| Crystal | Space group | System | Theory | Remark | Hole mass (harmonic mean over directions) [m_e] |
|---|---|---|---|---|---|
| LiFeP2O7 | #4 | uniaxially strained by -3% along [001] | PBE | not the ground state; doubtful | 1.676 |